1. amorphous InGaZnO4 of low density (5.53 g/cm³), Zn atom (neighbours O at 1.97, 1.99 and 2.02 Å; H at 1.63 Å; nearest metal Zn at 2.77 Å; 1.63 Å from the defect) at interstitial H (charge -1; as H on metal; nearest metals Zn at 1.6 Å, Zn at 1.7 Å, In at 2.3 Å, Ga at 3.3 Å and Zn at 3.5 Å): LAK on r2SCAN geometries (remark: such values missed their lab check; a learned potential made the glass; usually not the lowest form at this charge; the sign means little, as η is near 1) ⁶⁷Zn NMR quadrupolar coupling parameter C_Q -11.3 MHz, electric-field-gradient (EFG) asymmetry η 0.99